Computed values

Calculations on LiAg3HfSe4 [P-43m, No. 215] with HSE06 hybrid DFT yield a formation enthalpy of -0.8 eV per atom.

With HSE06 hybrid DFT, we obtain for TaW5 [P-3m1, No. 164] a formation enthalpy of -0.1 eV per atom.

Calculations on YAlN2 [C2/m, No. 12] with DFT (PBEsol) yield a formation enthalpy of -1.4 eV per atom.

With DFT (PBEsol), we obtain for AuIn2 [I4/mcm, No. 140] a formation enthalpy of -0.2 eV per atom. In the lab, AuIn2 (Fm-3m) shows a formation enthalpy of -18 kcal/mol (298.15 K).

Calculations on Ag4SrAs2 [R-3m] with PET-OMat-S (machine-learned potential) yield a formation enthalpy of -0.3 eV per atom.

With SevenNet-l3i5 (machine-learned potential), we obtain for Ba2Sr2AsBiO [Imm2] a formation enthalpy of -1.5 eV per atom.

Calculations on LiFeI4 [I-4, No. 82] with PET-OMat-S (machine-learned potential) (remark: not the ground state) yield a formation enthalpy of -0.7 eV per atom.

Calculations on AgAlS2 [R3m] with r2SCAN meta-GGA yield a formation enthalpy of -0.8 eV per atom.

Calculations on W3SnS6Se2 [P3m1] with HSE06+D3(BJ) yield a formation enthalpy of -0.7 eV per atom.

Calculations on LaRhSi2 [R-3m, No. 166] with DFT (PBEsol) yield a formation enthalpy of -1.0 eV per atom.

Calculations on Nb2PtNi [I4/mmm, No. 139] with DFT-LDA yield a formation enthalpy of -0.4 eV per atom.

With r2SCAN meta-GGA, we obtain for CaTi2S5 [C2] a formation enthalpy of -1.6 eV per atom.

With r2SCAN+D3(BJ), we obtain for SiGeS2Se2 [Imma, No. 74] a formation enthalpy of -0.5 eV per atom.

Calculations on Nb2B [R3m, No. 160] with rev-vdW-DF2 (remark: doubtful: it includes the strain energy of another functional's geometry) yield a formation enthalpy of -0.2 eV per atom.

Calculations on FrMnBr2Cl [Cmcm, No. 63] with r2SCAN+rVV10 (remark: not the ground state) yield a formation enthalpy of -1.9 eV per atom.

Calculations on CdHg2MgS4 [Cm, No. 8] with HSE06 hybrid DFT yield a formation enthalpy of -0.7 eV per atom.